Crystal, Space group, System, Method, Remark, Result
tungsten hemicarbide, P-31m, "Cl diffusing interstitially, [001] direction, where diffusivity is lowest", r2SCAN+rVV10 + harmonic transition-state theory on rescaled r2SCAN geometries and vibrations, "not checked against measurements; the barrier for three-dimensional diffusion is at rougher settings; most of the impurity would be trapped at vacancies, so a measured diffusivity would be lower; reaching this path from the most stable site may cost more", log10 of the diffusion coefficient in m²/s at 100 °C -35.8; log10 of the diffusion coefficient in m²/s at 400 °C -22.2; log10 of the diffusion coefficient in m²/s at 800 °C -16.0; activation energy for diffusion from the Arrhenius slope at 400 °C 2.24 eV; log₁₀[D₀/(m² s⁻¹)] at 400 °C -5.4
TaN, P-6m2, "P migration by the interstitial mechanism, at rest P takes a site of N and pushes that atom out, in the slowest direction, along [001]", PBEsol + harmonic transition-state theory on rescaled r2SCAN geometries and vibrations, "not checked against measurements; the small cell strains the interstitial, raising its energy; the small cell strains the saddle, raising its energy; a lower path may have been missed; most of the impurity would be trapped at vacancies, so a measured diffusivity would be lower", log10 of the diffusion coefficient in m²/s at 100 °C -81.1; log10 of the diffusion coefficient in m²/s at 400 °C -47.6; log10 of the diffusion coefficient in m²/s at 800 °C -32.2; activation energy for diffusion from the Arrhenius slope at 400 °C 5.55 eV; log₁₀[D₀/(m² s⁻¹)] at 400 °C -6.1
cobalt disilicide, Fm-3m, "Ar diffusing interstitially, in its equilibrium configuration Ar kicks out a host Co atom and occupies its site", RPBE + harmonic transition-state theory on rescaled r2SCAN geometries and vibrations, "not checked against measurements; the small cell strains the saddle, raising its energy; one saddle of the network is mostly a move of host atoms, with an assumed prefactor; an unconverged hop may be higher; a lower path may have been missed", log10 of the diffusion coefficient in m²/s at 100 °C -42.7; log10 of the diffusion coefficient in m²/s at 400 °C -26.6; log10 of the diffusion coefficient in m²/s at 800 °C -19.1; activation energy for diffusion from the Arrhenius slope at 400 °C 2.69 eV; log₁₀[D₀/(m² s⁻¹)] at 400 °C -6.5
titanium trialuminide, I4/mmm, "I diffusing interstitially, resting configuration: I substituting for Al, displaced Al atom pushed off its site, minimum-diffusivity direction, near-isotropic", r2SCAN+rVV10 + harmonic transition-state theory on rescaled r2SCAN geometries and vibrations, "not checked against measurements; the lowest interstitial has a host atom off its site, which may take a high barrier to reach; a lower, broken-up form of the interstitial isn't counted; the small cell strains the saddle, raising its energy; one saddle of the network is mostly a move of host atoms, with an assumed prefactor; a lower path may have been missed; most of the impurity would be trapped at vacancies, so a measured diffusivity would be lower; reaching this path from the most stable site may cost more", log10 of the diffusion coefficient in m²/s at 100 °C -39.1; log10 of the diffusion coefficient in m²/s at 400 °C -24.7; log10 of the diffusion coefficient in m²/s at 800 °C -18.0; activation energy for diffusion from the Arrhenius slope at 400 °C 2.39 eV; log₁₀[D₀/(m² s⁻¹)] at 400 °C -6.7
Nb4N3, I4/mmm, "B diffusing interstitially, kick-out path with B replacing N, parallel to [001], the direction of lowest diffusivity", RPBE + harmonic transition-state theory on rescaled r2SCAN geometries and vibrations, not checked against measurements; a lower path may have been missed, log10 of the diffusion coefficient in m²/s at 100 °C -65.6; log10 of the diffusion coefficient in m²/s at 400 °C -38.4; log10 of the diffusion coefficient in m²/s at 800 °C -25.8; activation energy for diffusion from the Arrhenius slope at 400 °C 4.52 eV; log₁₀[D₀/(m² s⁻¹)] at 400 °C -4.6
added nitrogen atom in amorphous Ta50N32O18, -, "averaged over structural models, excluding tunneling", PBEsol + harmonic transition-state theory on rescaled r2SCAN geometries and vibrations, "not checked against measurements; a site's energy may be too low, if the glass itself settled; a most stable site has a host atom moved to another place, and a lower one may have been missed; a cell of the glass isn't fully settled; the settled glass's own saddles weren't calculated, which makes the barrier unsure; an unconverged hop may be higher; exchange with the host's own atoms wasn't searched, and may be easier; for H in metallic glasses such barriers are mostly above the measured ones; a learned potential made the glass; may be off by several orders of magnitude", log₁₀ D (D in m²/s) at 25 °C -48.4; log₁₀ D (D in m²/s) at 100 °C -40.0; log₁₀ D (D in m²/s) at 400 °C -25.1
metallic silver, Fm-3m, N diffusing interstitially, RPBE + harmonic transition-state theory on rescaled r2SCAN geometries and vibrations, the same calculation in r2SCAN missed its lab check on diffusivities, log10 of the diffusion coefficient in m²/s at 100 °C -13.4; log10 of the diffusion coefficient in m²/s at 400 °C -10.2; log10 of the diffusion coefficient in m²/s at 800 °C -8.7; activation energy for diffusion from the Arrhenius slope at 400 °C 0.53 eV; log₁₀[D₀/(m² s⁻¹)] at 400 °C -6.3
MoC, P-6m2, "F migration by the interstitial mechanism, on the way F takes a site of C and pushes that atom out, in the slowest direction, within the (001) plane", PBEsol + harmonic transition-state theory on rescaled r2SCAN geometries and vibrations, "not checked against measurements; most of the impurity would be trapped at vacancies, so a measured diffusivity would be lower", log10 of the diffusion coefficient in m²/s at 100 °C -42.2; log10 of the diffusion coefficient in m²/s at 400 °C -26.4; log10 of the diffusion coefficient in m²/s at 800 °C -19.1; activation energy for diffusion from the Arrhenius slope at 400 °C 2.62 eV; log₁₀[D₀/(m² s⁻¹)] at 400 °C -6.8
wolfram, Pm-3n, I diffusing interstitially, r2SCAN+rVV10 + harmonic transition-state theory on rescaled r2SCAN geometries and vibrations, "not checked against measurements; the small cell strains the interstitial, raising its energy; the small cell strains the saddle, raising its energy; most of the impurity would be trapped at vacancies, so a measured diffusivity would be lower", log10 of the diffusion coefficient in m²/s at 100 °C -17.5; log10 of the diffusion coefficient in m²/s at 400 °C -12.8; log10 of the diffusion coefficient in m²/s at 800 °C -10.7; activation energy for diffusion from the Arrhenius slope at 400 °C 0.77 eV; log₁₀[D₀/(m² s⁻¹)] at 400 °C -7.0
titanium, P63/mmc, "Cl diffusing interstitially, [001] direction, where diffusivity is lowest", r2SCAN+rVV10 + harmonic transition-state theory on rescaled r2SCAN geometries and vibrations, not checked against measurements, log10 of the diffusion coefficient in m²/s at 100 °C -27.1; log10 of the diffusion coefficient in m²/s at 400 °C -17.6; log10 of the diffusion coefficient in m²/s at 800 °C -13.2; activation energy for diffusion from the Arrhenius slope at 400 °C 1.58 eV; log₁₀[D₀/(m² s⁻¹)] at 400 °C -5.7
HfB2, P6/mmm, "O migration by the interstitial mechanism, in the fastest direction, along [001]", RPBE + harmonic transition-state theory on rescaled r2SCAN geometries and vibrations, "not checked against measurements; most of the impurity would be trapped at vacancies, so a measured diffusivity would be lower", log10 of the diffusion coefficient in m²/s at 100 °C -18.7; log10 of the diffusion coefficient in m²/s at 400 °C -13.0; log10 of the diffusion coefficient in m²/s at 800 °C -10.3; activation energy for diffusion from the Arrhenius slope at 400 °C 0.96 eV; log₁₀[D₀/(m² s⁻¹)] at 400 °C -5.8
ruthenium oxide, P42/mnm, "F diffusing interstitially, fastest direction: [001]", r2SCAN+rVV10 + harmonic transition-state theory on rescaled r2SCAN geometries and vibrations, "not checked against measurements; run without spin, though r2SCAN would give the crystal moments; one saddle of the network is mostly a move of host atoms, with an assumed prefactor; an unconverged hop may be higher; a lower path may have been missed; most of the impurity would be trapped at vacancies, so a measured diffusivity would be lower", log10 of the diffusion coefficient in m²/s at 100 °C -9.2; log10 of the diffusion coefficient in m²/s at 400 °C -8.4; log10 of the diffusion coefficient in m²/s at 800 °C -8.0; activation energy for diffusion from the Arrhenius slope at 400 °C 0.13 eV; log₁₀[D₀/(m² s⁻¹)] at 400 °C -7.4
added hydrogen atom in amorphous Ru72B28, -, "averaged over structural models, excluding tunneling", PBEsol + harmonic transition-state theory on rescaled r2SCAN geometries and vibrations, the same calculation in r2SCAN missed its lab check on diffusion barriers; for H in metallic glasses such barriers are mostly above the measured ones; a learned potential made the glass; may be off by several orders of magnitude, log₁₀ D (D in m²/s) at 25 °C -20.6; log₁₀ D (D in m²/s) at 100 °C -17.8; log₁₀ D (D in m²/s) at 400 °C -12.8
platinum dialuminide, Fm-3m, "S diffusing interstitially, in its equilibrium configuration S kicks out a host Pt atom and occupies its site", PBEsol + harmonic transition-state theory on rescaled r2SCAN geometries and vibrations, "not checked against measurements; the lowest interstitial has a host atom off its site, which may take a high barrier to reach; in the undisturbed crystal it would dissolve less, bind to vacancies much more strongly and perhaps move faster", log10 of the diffusion coefficient in m²/s at 100 °C -38.3; log10 of the diffusion coefficient in m²/s at 400 °C -24.3; log10 of the diffusion coefficient in m²/s at 800 °C -17.9; activation energy for diffusion from the Arrhenius slope at 400 °C 2.32 eV; log₁₀[D₀/(m² s⁻¹)] at 400 °C -7.0
Fe, Im-3m, "B migration by the interstitial mechanism, ferromagnetic", r2SCAN + harmonic transition-state theory on rescaled RPBE geometries and vibrations, "the same calculation in RPBE missed its lab check on diffusivities; this functional tends to overestimate metals' moments; most of the impurity would be trapped at vacancies, so a measured diffusivity would be lower", log10 of the diffusion coefficient in m²/s at 100 °C -16.4; log10 of the diffusion coefficient in m²/s at 400 °C -12.1; log10 of the diffusion coefficient in m²/s at 800 °C -10.1; activation energy for diffusion from the Arrhenius slope at 400 °C 0.72 eV; log₁₀[D₀/(m² s⁻¹)] at 400 °C -6.7
HfN, Fm-3m, "Ar migration by the interstitial mechanism, at rest Ar takes a site of N and pushes that atom out", RPBE + harmonic transition-state theory on rescaled r2SCAN geometries and vibrations, "not checked against measurements; the small cell strains the interstitial, raising its energy; the small cell strains the saddle, raising its energy; one saddle of the network is mostly a move of host atoms, with an assumed prefactor; most of the impurity would be trapped at vacancies, so a measured diffusivity would be lower", log10 of the diffusion coefficient in m²/s at 100 °C -33.0; log10 of the diffusion coefficient in m²/s at 400 °C -21.3; log10 of the diffusion coefficient in m²/s at 800 °C -15.8; activation energy for diffusion from the Arrhenius slope at 400 °C 1.95 eV; log₁₀[D₀/(m² s⁻¹)] at 400 °C -6.7
molybdenum mononitride, Pnma, "Cl diffusing interstitially, Cl on the N site with that atom kicked out in the ground state, along the fastest diffusion direction, [010]", PBEsol + harmonic transition-state theory on rescaled r2SCAN geometries and vibrations, "not checked against measurements; the small cell strains the interstitial, raising its energy; the small cell strains the saddle, raising its energy; an unconverged hop may be higher; a lower path may have been missed; most of the impurity would be trapped at vacancies, so a measured diffusivity would be lower", log10 of the diffusion coefficient in m²/s at 100 °C -76.9; log10 of the diffusion coefficient in m²/s at 400 °C -45.7; log10 of the diffusion coefficient in m²/s at 800 °C -31.2; activation energy for diffusion from the Arrhenius slope at 400 °C 5.19 eV; log₁₀[D₀/(m² s⁻¹)] at 400 °C -6.8
an extra C atom in amorphous MoN, -, "mean over cells, no tunneling", r2SCAN + harmonic transition-state theory, "not checked against measurements; a most stable site has a host atom moved to another place, and a lower one may have been missed; the glass itself settled at a saddle, which makes this unsure; leaves out a cell with no converged saddle; for H in metallic glasses such barriers are mostly above the measured ones; a learned potential made the glass; may be off by several orders of magnitude", log₁₀ D (D in m²/s) at 25 °C -60.0; log₁₀ D (D in m²/s) at 100 °C -49.3; log₁₀ D (D in m²/s) at 400 °C -30.2
titanium disilicide, Cmcm, "C diffusing interstitially, fastest direction: [001]", RPBE + harmonic transition-state theory on rescaled r2SCAN geometries and vibrations, "not checked against measurements; most of the impurity would be trapped at vacancies, so a measured diffusivity would be lower", log10 of the diffusion coefficient in m²/s at 100 °C -27.0; log10 of the diffusion coefficient in m²/s at 400 °C -17.6; log10 of the diffusion coefficient in m²/s at 800 °C -13.2; activation energy for diffusion from the Arrhenius slope at 400 °C 1.57 eV; log₁₀[D₀/(m² s⁻¹)] at 400 °C -5.8
iridium(IV) oxide, P42/mnm, "B diffusing interstitially, direction of minimum diffusivity, lying in the (001) plane", PBEsol + harmonic transition-state theory on rescaled r2SCAN geometries and vibrations, "not checked against measurements; most of the impurity would be trapped at vacancies, so a measured diffusivity would be lower", log10 of the diffusion coefficient in m²/s at 100 °C -43.4; log10 of the diffusion coefficient in m²/s at 400 °C -26.7; log10 of the diffusion coefficient in m²/s at 800 °C -18.9; activation energy for diffusion from the Arrhenius slope at 400 °C 2.78 eV; log₁₀[D₀/(m² s⁻¹)] at 400 °C -5.9
added oxygen atom in amorphous VN, -, "begun with parallel moments, mean over cells, no tunneling", r2SCAN + harmonic transition-state theory on rescaled PBEsol geometries and vibrations, "not checked against measurements; this functional tends to overestimate metals' moments; a most stable site has a host atom moved to another place, and a lower one may have been missed; the magnetic state may change with the impurity at a site; the glass itself settled at a site, which makes this unsure; mostly host atoms move at a saddle, so the prefactor is poor; leaves out a cell with no converged saddle; for H in metallic glasses such barriers are mostly above the measured ones; a learned potential made the glass; may be off by several orders of magnitude", log₁₀ D (D in m²/s) at 25 °C -56.5; log₁₀ D (D in m²/s) at 100 °C -46.4; log₁₀ D (D in m²/s) at 400 °C -28.7
tungsten monocarbide, P-6m2, "S diffusing interstitially, in its stable configuration S displaces C and occupies its site, in the direction of fastest diffusion, which lies in the (001) plane", r2SCAN + harmonic transition-state theory, "not checked against measurements; the small cell strains the saddle, raising its energy; a lower path may have been missed; most of the impurity would be trapped at vacancies, so a measured diffusivity would be lower", log10 of the diffusion coefficient in m²/s at 100 °C -64.2; log10 of the diffusion coefficient in m²/s at 400 °C -38.7; log10 of the diffusion coefficient in m²/s at 800 °C -26.9; activation energy for diffusion from the Arrhenius slope at 400 °C 4.24 eV; log₁₀[D₀/(m² s⁻¹)] at 400 °C -6.9
zirconium boride, P6/mmm, "O diffusing interstitially, [001] direction, where diffusivity is lowest", r2SCAN+rVV10 + harmonic transition-state theory on rescaled r2SCAN geometries and vibrations, not checked against measurements, log10 of the diffusion coefficient in m²/s at 100 °C -21.8; log10 of the diffusion coefficient in m²/s at 400 °C -14.9; log10 of the diffusion coefficient in m²/s at 800 °C -11.9; activation energy for diffusion from the Arrhenius slope at 400 °C 1.14 eV; log₁₀[D₀/(m² s⁻¹)] at 400 °C -6.4
Ta, Im-3m, He migration by the interstitial mechanism, RPBE + harmonic transition-state theory on rescaled r2SCAN geometries and vibrations, "not checked against measurements; rough, as the barrier is comparable to kT", log10 of the diffusion coefficient in m²/s at 100 °C -8.3; log10 of the diffusion coefficient in m²/s at 400 °C -7.8; log10 of the diffusion coefficient in m²/s at 800 °C -7.5; activation energy for diffusion from the Arrhenius slope at 400 °C 0.09 eV; log₁₀[D₀/(m² s⁻¹)] at 400 °C -7.1